Q: What does transition-state theory on r2SCAN+rVV10 give for a Co monomer on Ir(111) (remark: this method missed its lab check on barriers; the prefactor is assumed, and may be tenfold off)?
A: The site-to-site jump frequency per path along the easiest direction at 25 °C is 1.5e+09 s⁻¹, the site-to-site jump frequency per path along the easiest direction at 100 °C is 1e+10 s⁻¹, the site-to-site jump frequency per path along the easiest direction at 250 °C is 9.5e+10 s⁻¹ and the site-to-site jump frequency per path along the easiest direction at 400 °C is 3.5e+11 s⁻¹.

Q: What does transition-state theory on RPBE with PBEsol's prefactor give for a single Mo adatom on Ru(0001) with 0.25 ML Mn substituted into the top layer (remark: not checked against measurements; the added element's arrangement is assumed)?
A: The site-to-site jump frequency per path along the easiest direction at 25 °C is 0.00028 s⁻¹, the site-to-site jump frequency per path along the easiest direction at 100 °C is 0.49 s⁻¹, the site-to-site jump frequency per path along the easiest direction at 250 °C is 2400 s⁻¹ and the site-to-site jump frequency per path along the easiest direction at 400 °C is 270000 s⁻¹.

Task: estimate the transition-state theory on r2SCAN+rVV10 result for one Mo adatom on Mo(110) with substitutional Ir at x = 0.25 in the first atomic layer (remark: not checked against measurements; the added element's arrangement is assumed).
Answer: site-to-site jump frequency per path along the easiest direction at 25 °C 7.6e-07 s⁻¹, site-to-site jump frequency per path along the easiest direction at 100 °C 0.0042 s⁻¹, site-to-site jump frequency per path along the easiest direction at 250 °C 77 s⁻¹ and site-to-site jump frequency per path along the easiest direction at 400 °C 18000 s⁻¹

Task: estimate the transition-state theory on rev-vdW-DF2 with r2SCAN+rVV10's prefactor result for a single Cu adatom on monolayer MoS2 under 3% of biaxial tension (remark: the same calculation in r2SCAN+rVV10 missed its lab check on barriers).
Answer: site-to-site jump frequency per path along the easiest direction at 25 °C 6.5e+07 s⁻¹, site-to-site jump frequency per path along the easiest direction at 100 °C 5.8e+08 s⁻¹, site-to-site jump frequency per path along the easiest direction at 250 °C 7.2e+09 s⁻¹ and site-to-site jump frequency per path along the easiest direction at 400 °C 2.9e+10 s⁻¹